{"compound": "Fe2CoSn", "space_group": "F-43m", "system": "Sn-site Pb, 1 in 8", "method": "r²SCAN+rVV10", "density of states within about 0.4 eV of the Fermi level [states/eV per atom]": 0.700, "spin polarisation near the Fermi level [%]": -50.87, "net spin moment of the cell [μB]": 51.27, "largest spin moment on one atom [μB]": 2.958}
{"compound": "Co2IrCu2Al3", "space_group": "Pmm2", "method": "DFT-r2SCAN", "density of states within about 0.4 eV of the Fermi level [states/eV per atom]": 0.432, "spin polarisation near the Fermi level [%]": -6.77, "largest spin moment on one atom [μB]": 1.339}
{"compound": "Ge2SeTe", "space_group": "Pmc21", "method": "GW (G0W0 from r²SCAN)", "calculated smallest direct gap [eV]": 1.089}
{"compound": "CaHfO3", "space_group": "Imma", "system": "neutral Hf vacancy, 30-atom cell", "method": "optB86b-vdW", "net spin moment of the cell [μB]": 3.999, "largest spin moment on one atom [μB]": 0.459}
{"compound": "Al4N2PAs", "space_group": "R3m", "method": "LAK", "density of states within about 0.4 eV of the Fermi level [states/eV per atom]": 0.063}
{"compound": "KAu2PSe4", "space_group": "I222", "method": "DFT-HSE06", "calculated widest gap near the Fermi level [eV]": 1.761, "calculated gap between filled and empty levels [eV]": 1.761}
{"compound": "Zr5Sn3S", "space_group": "P6_3/mcm", "system": "neutral Zr monovacancy (8-fold site), 36-atom cell", "method": "HISS", "density of states within about 0.4 eV of the Fermi level [states/eV per atom]": 0.427}
{"compound": "Cs2CuMnCl6", "space_group": "I4/mmm", "system": "neutral Cs monovacancy, 30-atom cell", "method": "DFT (LDA)", "net spin moment of the cell [μB]": 11, "largest spin moment on one atom [μB]": 4.105}
{"compound": "Y3PtZn3Si2", "space_group": "P-62m", "system": "(10-10) face, 11.7 Å film", "method": "DFT (LDA)", "density of states within about 0.2 eV of the Fermi level [states/eV per atom]": 0.488}
{"compound": "TiNbO4", "space_group": "Pmma", "system": "(100) face, 5.8 Å film", "method": "DFT-r2SCAN", "electron affinity [eV]": 3.94}
{"compound": "Mg3Y3PtSi2", "space_group": "P-62m", "system": "(10-10) face, 18.6 Å film", "method": "DFT-HSE06", "calculated band gap [eV]": 0.00}
{"compound": "Cs2ThI6", "space_group": "P-3m1", "system": "(0001) face, 20.5 Å film", "method": "r²SCAN+D4", "calculated band gap [eV]": 3.47}
{"compound": "Ga2PSb", "space_group": "I-42d", "system": "(110) face, 12.3 Å film", "method": "HISS", "electron affinity [eV]": 3.88}
{"compound": "lithium hexafluoroplumbate", "space_group": "P-31m", "system": "(11-20) face, 7.6 Å film", "method": "DFT-HSE06", "electron affinity [eV]": 7.06}
{"compound": "Ti3Mo2Al", "space_group": "P4/mmm", "system": "neutral Ti-on-Mo antisite defect, 24-atom cell, from the pure elements", "method": "DFT-HSE06", "remark": "doubtful: it includes the strain energy of another functional's geometry", "formation energy [eV]": 0.01}
{"compound": "ScZn2Ga", "space_group": "P4/mmm", "method": "DFT-PBEsol", "bulk modulus [GPa]": 89}
{"compound": "InGeTe3", "space_group": "P21/m", "system": "(010) surface, 4.2 Å film", "method": "DFT-HSE06", "calculated band gap [eV]": 0.00}
{"compound": "silver indium sulfide", "space_group": "Pna2_1", "system": "(100) face, 14.0 Å film", "method": "DFT-HSE06", "mean distance to the nearest neighbour [Å]": 2.450, "distance between the film's outermost nuclei [Å]": 12.53, "shortest distance between two atoms [Å]": 2.377}
{"compound": "Ni2MnFe", "space_group": "C2", "method": "MEAM (force field)", "transverse speed of sound in a polycrystal [km/s]": 2.763, "elastic Debye temperature [K]": 407.8}
{"compound": "LaYSeS", "space_group": "R3m", "system": "neutral Se monovacancy, 28-atom cell, from the pure elements", "method": "MS-PBEl", "remark": "doubtful: it includes the strain energy of another functional's geometry", "formation energy [eV]": 4.14}
{"compound": "CaTiGeO5", "space_group": "C2/c", "system": "Ge-site Ga, 1 in 4", "method": "r²SCAN+rVV10", "calculated widest gap near the Fermi level [eV]": 2.958, "calculated gap between filled and empty levels [eV]": 0.000}
{"compound": "V7Ru", "space_group": "I4/mmm", "system": "(100) face, 8.4 Å film", "method": "r²SCAN+SOC", "density of states within about 0.2 eV of the Fermi level [states/eV per atom]": 1.088}
{"compound": "Ga3Al5N4P4", "space_group": "Pm", "system": "Ge substituting for Ga (next to 3 N and 1 P), 1 in 6", "method": "DFT-r2SCAN", "lattice constant a [Å]": 6.343, "lattice constant b [Å]": 3.474, "lattice constant c [Å]": 11.25, "mean distance from the doped site to its 4 nearest neighbours [Å]": 2.333, "change in volume per atom [%]": 1.808}
{"compound": "Hf5ZrZn2O2", "space_group": "Amm2", "method": "AM05", "calculated band gap [eV]": 0.00}
{"compound": "Ag2SiSeTe2", "space_group": "Cmc21", "system": "(010) surface, 11.1 Å film", "method": "DFT-PBEsol", "surface energy [J/m²]": 0.20}
{"compound": "In6SeS", "space_group": "P2/m", "method": "DFT-r2SCAN", "density [g/cm³]": 6.388, "mean distance to the nearest neighbour [Å]": 2.917, "mean distance from Se to its 6 nearest neighbours [Å]": 2.900, "mean distance from S to its 6 nearest neighbours [Å]": 2.846}
{"compound": "AlTa2W5", "space_group": "Pm", "method": "DFT-PBEsol", "density of states within about 0.4 eV of the Fermi level [states/eV per atom]": 0.639, "shear modulus (Hill average) [GPa]": 102.9, "Young's modulus (Hill average) [GPa]": 272.8, "Poisson's ratio (Hill average)": 0.326, "longitudinal speed of sound in a polycrystal [km/s]": 4.846, "transverse speed of sound in a polycrystal [km/s]": 2.464}
{"compound": "Au16CdCu11Zn4", "space_group": "C2/m", "method": "rev-vdW-DF2", "remark": "doubtful", "density of states within about 0.4 eV of the Fermi level [states/eV per atom]": 0.318}
{"compound": "CuIn4MnSe8", "space_group": "R3m", "method": "HSE12s", "largest spin moment on one atom [μB]": 4.399}
{"compound": "NaSnF2Br", "space_group": "P21/m", "method": "PET-MAD-S 1.6 (machine-learned potential)", "volume [Å³ per atom]": 20.7}
{"compound": "YIn3N4", "space_group": "Pm-3m", "system": "neutral In monovacancy, 32-atom cell", "method": "DFT-r2SCAN", "density of states within about 0.4 eV of the Fermi level [states/eV per atom]": 0.529}
{"compound": "BaSnS3", "space_group": "Pnma", "system": "(010) surface, 7.9 Å film", "method": "N12", "electron affinity [eV]": 3.72}